Simulation summary

Calculations on an O atom (bonded to 2 In, 1 Ga and 1 Zn; 2.31 Å from the defect) at interstitial H (charge +1; as a hydroxyl; nearest metals Zn at 2.4 Å, Ga at 2.5 Å, In at 2.8 Å, In at 2.9 Å and Zn at 2.9 Å) in amorphous InGaZnO4 (a-InGaZnO4) with r2SCAN meta-GGA (remark: not checked against measurements; a learned potential made the glass; includes a lasting rearrangement of the glass; without the cell's charged background, about 0.2 eV higher per unit of positive charge; with the core hole its sign may differ) yield an initial-state chemical shift of the O 1s binding energy from its mean in the defect-free film of 0.22 eV and an initial-state ΔBE(O 1s) vs. the same atom without the defect of 0.03 eV.